Calculated properties

Compound	Symmetry	Theory	Result
Au3Ga2Bi	#59	r²SCAN	average QTAIM atomic volume of Au 23.5 Å3; average QTAIM atomic volume of Ga 14.5 Å3; average QTAIM atomic volume of Bi 24.8 Å3
C12H8CuIN2	P-1	r2SCAN+rVV10	average QTAIM atomic volume of N 13.7 Å3; average QTAIM atomic volume of H 6.9 Å3; average QTAIM atomic volume of Cu 15.5 Å3; average QTAIM atomic volume of C 10.2 Å3; average QTAIM atomic volume of I 49.3 Å3